DFT results

According to LDA, the (11-20) surface plane of GaAlNP in P3m1, No. 156 (7.0 Å thick layer) has an electron affinity (EA) of 4.49 eV.
At the revPBE level, an arsenic dopant on a carbon site (next to 4 Mo) in MoSiC2 in P3m1, No. 156 (1/16 substitution) shows a density of electronic states g(E) within roughly 0.4 eV on either side of the Fermi level of 0.383 states/eV per atom.